| formula | symmetry | case | method | V_LDA [Å3/atom] | E_f (LDA) [eV per atom] |
|---|---|---|---|---|---|
| PtAg3 | Pm-3m | compare: mixture | DFT (LDA) | 15.59 | 0.008 |